Calculated properties

Calculations on the (100) surface of MgNiP (P4/nmm) (11.3 Å film) with SCAN+rVV10 yield a vacuum work function of 4.29 eV. Calculations on a (100)-oriented SnIn2Rh2 surface (P4/mbm, no. 127) (3.5 Å film) with rev-vdW-DF2 yield a vacuum work function of 4.30 eV. Calculations on As replacing S (As_S) in a sheet of TaS2 (12.5% As) with vdW-DF-cx (remark: doubtful: the cells may differ in a second way, such as a distortion that only some of them made, so their differences needn't come from the stated change) yield a vacuum work function of 5.98 eV. Calculations on a (010)-oriented BiAlS2 surface (P2/c, no. 13) (10.5 Å film) with rev-vdW-DF2 yield a vacuum work function of 5.15 eV. With DFT-LDA, we obtain for a two-dimensional structure of MnS2 (R-3m, no. 166) (2 layers) a vacuum work function of 5.87 eV. With HISS, we obtain for the (10-10) surface of Hf3Au2CuAl3 (P-62m) (5.8 Å film) a vacuum work function of 3.96 eV. With DFT (PBEsol), we obtain for a (10-10)-oriented WV2 surface (P63/mmc, no. 194) (12.7 Å film) a vacuum work function of 4.58 eV. Calculations on a (101)-oriented Cu2V surface (I4/mmm, no. 139) (9.8 Å film) with AM05 yield a vacuum work function of 4.19 eV. With DFT (PBEsol), we obtain for a (110)-oriented CuAgYLa surface (F-43m, no. 216) (5.1 Å film) a vacuum work function of 2.93 eV. With hybrid DFT (HSE06), we obtain for the (110) surface of HfPdCu (P4/mmm) (9.5 Å film) a vacuum work function of 4.27 eV. With hybrid DFT (HSE06), we obtain for a (100)-oriented NiCo5Ir surface (I4mm, no. 107) (3.8 Å film) a vacuum work function of 4.24 eV. Calculations on a (001)-oriented IrTaSi surface (Pnma, no. 62) (3.6 Å film) with TASK yield a vacuum work function of 3.93 eV.